{"compound": "Ru (0001) [P6₃/mmc]/Si₃N₄ (10-10) [P6₃/m] contact", "method": "r²SCAN+rVV10 with HSE06 band edges", "remark": "this method failed a lab check: a barrier's change between two metals on one substrate", "barrier height ΦBn [eV]": 3.64, "barrier height ΦBp [eV]": 2.15}